formula; space group; case; lab value; functional; result
monoclinic W₄Nb₃Mo; Cm; +1.5% equibiaxial strain in (001); -; r2SCAN meta-GGA; lowest optical phonon at the zone centre (negative if imaginary) 141.2 cm⁻¹
hexagonal Ti₂NiPdGa₂; P-6m2; at a pressure of 12 GPa; -; HSEsol; lowest optical phonon at the zone centre (negative if imaginary) 33.22 cm⁻¹
hexagonal titanium(III) nitride (TiN); P-62m; -; -; DFT (PBEsol); lowest optical phonon at the zone centre (negative if imaginary) 195.2 cm⁻¹
hexagonal iridium monoboride (IrB); P6₃/mmc; -; -; PBEsol+SOC; lowest optical phonon at the zone centre (negative if imaginary) 161.3 cm⁻¹
tetragonal Nb₃B₂; P4/mbm; -; -; r2SCAN meta-GGA; lowest optical phonon at the zone centre (negative if imaginary) 192.6 cm⁻¹
orthorhombic Na₂TlCl₃; Immm; -; -; r2SCAN meta-GGA; "lowest optical phonon at the zone centre (negative if imaginary) 12.57 cm⁻¹; mean electronic relative permittivity 3.049; long-wavelength refractive index (mean over directions) 1.746"
Mg4CuZn; I422; -; -; DFT (PBEsol); "lowest optical phonon at the zone centre (negative if imaginary) 123.3 cm⁻¹; resistivity from phonons at 300 K (in the basal plane) 5.090 μΩ cm; resistivity from phonons at 300 K (along c) 5.563 μΩ cm; electron-phonon coupling constant λ 0.235; electrons' mean free path at 300 K 22.55 nm"
orthorhombic Zr₂Co₂Ag; Immm; +1.5% equibiaxial strain in (001); -; r2SCAN meta-GGA; lowest optical phonon at the zone centre (negative if imaginary) 107.4 cm⁻¹
monoclinic Na₂YBiO₄; P2/m; -; -; HSE06 hybrid DFT; lowest optical phonon at the zone centre (negative if imaginary) -39.78 cm⁻¹
tetragonal OCl₂; I4₁/amd; -; -; rVV10; lowest optical phonon at the zone centre (negative if imaginary) 72.48 cm⁻¹
orthorhombic BaAg₂SnS₄; I222; -2.4% axial strain in the [010] direction; -; MACE-MPA-0 (machine-learned potential); lowest optical phonon at the zone centre (negative if imaginary) 44.64 cm⁻¹
Mg4STe3; R3m; -; -; PET-OMat-S (machine-learned potential); lowest optical phonon at the zone centre (negative if imaginary) 29.58 cm⁻¹
orthorhombic C₃Ge₂Si; Imm2; -; -; r2SCAN meta-GGA; "lowest optical phonon at the zone centre (negative if imaginary) 187.4 cm⁻¹; mean lattice thermal conductivity at 300 K 125.4 W/(m K); mean lattice thermal conductivity at 300 K with a single isotope of each element 159.1 W/(m K)"
In4Al2AsPSb4; C2; at 2 GPa; -; r2SCAN meta-GGA; lowest optical phonon at the zone centre (negative if imaginary) 38.26 cm⁻¹
monoclinic Au₃Sn₄; C2/m; -; -; HSE06 hybrid DFT; lowest optical phonon at the zone centre (negative if imaginary) 26.23 cm⁻¹
PtS; P42/mmc; -1.5% uniaxial strain along [100]; -; PBEsol0+SOC; lowest optical phonon at the zone centre (negative if imaginary) 115.4 cm⁻¹
Sr2ZnO2Br2; C2/m; -; -; DFT (PBEsol); "lowest optical phonon at the zone centre (negative if imaginary) 60.47 cm⁻¹; mean electronic relative permittivity 3.885; long-wavelength refractive index (mean over directions) 1.971"
orthorhombic ordered Ga₀.₂₅In₀.₇₅N; Pmn2₁; -; -; PET-OMAD-S (machine-learned potential); lowest optical phonon at the zone centre (negative if imaginary) 81.63 cm⁻¹
tetragonal Ti₂Ru₃In; P4/mmm; -; -; HSE06 hybrid DFT; lowest optical phonon at the zone centre (negative if imaginary) 112.2 cm⁻¹
cubic Ca₆InGaO₂; Fm-3m; at a pressure of 1 GPa; -; r2SCAN meta-GGA; lowest optical phonon at the zone centre (negative if imaginary) 46.11 cm⁻¹
hexagonal In₃PAs₂; P6₃mc; -; -; GFN1-xTB (tight binding); lowest optical phonon at the zone centre (negative if imaginary) 18.54 cm⁻¹
tetragonal GaAl₆As₇; I-4m2; -; -; r2SCAN meta-GGA; "lowest optical phonon at the zone centre (negative if imaginary) 56.20 cm⁻¹; mean lattice thermal conductivity at 300 K 50.48 W/(m K); lattice thermal conductivity across the c axis at 300 K 59.30 W/(m K); mean lattice thermal conductivity at 300 K with a single isotope of each element 50.85 W/(m K)"
tetragonal SrTa₂Si₂C; P4/mmm; -; -; DFT (PBEsol); lowest optical phonon at the zone centre (negative if imaginary) 120.7 cm⁻¹
tetragonal YRu₂GeSi; I4mm; +2% equibiaxial strain in (001); -; HSE06 hybrid DFT; lowest optical phonon at the zone centre (negative if imaginary) 124.5 cm⁻¹
tetragonal Rb₂MgH₄; I4/mmm; -; -; DFT-LDA; "lowest optical phonon at the zone centre (negative if imaginary) 81.33 cm⁻¹; mean electronic relative permittivity 3.569; long-wavelength refractive index (mean over directions) 1.889; birefringence (extraordinary less ordinary index) -0.044"
monoclinic BiInS₃; P2₁/m; -0.8% equibiaxial strain in (010); -; DFT (PBEsol); "lowest optical phonon at the zone centre (negative if imaginary) 39.43 cm⁻¹; mean electronic relative permittivity 10.36; long-wavelength refractive index (mean over directions) 3.218"
SiO2; I-42d; +1% uniaxial strain along [110]; unstrained SiO2 (amorphous): electronic permittivity = 2.25, refractive index = 1.46 (infrared); r2SCAN meta-GGA; "lowest optical phonon at the zone centre (negative if imaginary) 135.6 cm⁻¹; mean electronic relative permittivity 2.140; long-wavelength refractive index (mean over directions) 1.463"
tetragonal AgCuZnSnTe₄; I-4; -; -; r2SCAN meta-GGA; lowest optical phonon at the zone centre (negative if imaginary) 40.74 cm⁻¹
orthorhombic TiMo₂NbC₄; Pmm2; -; -; DFT (PBEsol); lowest optical phonon at the zone centre (negative if imaginary) 96.47 cm⁻¹
hexagonal Al₄SiC₄; P6₃mc; +2% axial strain in the [1-100] direction; -; HSE06 hybrid DFT; lowest optical phonon at the zone centre (negative if imaginary) 84.68 cm⁻¹
Ge6SiC; P3m1; -; -; PET-OMAD-S (machine-learned potential); lowest optical phonon at the zone centre (negative if imaginary) 48.25 cm⁻¹
chalcopyrite lithium selenoindate; -; -; LiInSe2 (Pna21): refractive index = 2.4422 (single crystal, at 650 nm, greatest principal value, as-grown crystal, n_Z); r2SCAN meta-GGA; "lowest optical phonon at the zone centre (negative if imaginary) 65.15 cm⁻¹; mean electronic relative permittivity 5.335; long-wavelength refractive index (mean over directions) 2.310; birefringence (extraordinary less ordinary index) 0.076"